Calculated properties

- YScFe4 in F-43m: DFT-r2SCAN elastic constant (C11) 105 GPa